DFT results

HSE06 gives B on Mo's site in alpha-MoO3 [Pnma] a nearest-neighbour distance d_NN of B (neighbour: O), charge +2 of 1.40 angstrom, a boron displacement from the lattice site in the +2 charge state of 1.86 angstrom, a nearest-neighbour distance d_NN of B (neighbour: O), charge +1 of 1.34 angstrom, a boron displacement from the lattice site in the +1 charge state of 1.55 angstrom, a nearest-neighbour distance d_NN of B (neighbour: O), charge 0 of 1.44 angstrom and a boron displacement from the lattice site in the 0 charge state of 1.00 angstrom.
r2SCAN gives B on La's site in rhombohedral LaAlO3 [R-3c] a nearest-neighbour distance d_NN of B (neighbour: O), charge +1 of 1.38 angstrom, a boron displacement from the lattice site in the +1 charge state of 1.57 angstrom, a nearest-neighbour distance d_NN of B (neighbour: O), charge 0 of 1.38 angstrom, a boron displacement from the lattice site in the 0 charge state of 1.54 angstrom, a nearest-neighbour distance d_NN of B (neighbour: O), charge -2 of 1.34 angstrom and a boron displacement from the lattice site in the -2 charge state of 0.79 angstrom.